RhFe$_3$Hf$_4$ (space group Pmmm) was studied in SevenNet-l3i5 (machine-learned potential), where its cell volume per atom equals 16 Å^3/atom.
C$_{30}$H$_{18}$ (space group P2$_1$/c) (under an applied pressure of 2 GPa) was studied in r2SCAN+D3(BJ), where its effective mass of electrons equals 1.73 mₑ.
C$_{18}$H$_{10}$O$_2$ (space group P2$_1$/c) was studied in DD-PBE0, where its calculated E$_g$ (direct) equals 4.541 eV.
Within RPA@PBEsol, ZrVCrN$_3$ (space group P3m1) (remark: doubtful: it includes the strain energy of another functional's geometry) is found to have a formation energy from the elements of -1.0 eV atom⁻¹.